Calculated properties

gaseous MgH(NH2), name: amidohydridomagnesium by ωB97M-V//ωB97X-D3(BJ) (remark: the ion is at best metastable) -> Mg 3s character of the added electron's orbital in the geometry-optimised anion 40 %, H 1s character of the added electron's orbital in the geometry-optimised anion 13 %, contribution from outside the free atoms' occupied shells to the extra electron's orbital in the optimised anion 44 %, RMS radius of the excess-electron orbital in the relaxed anion 2.8 Å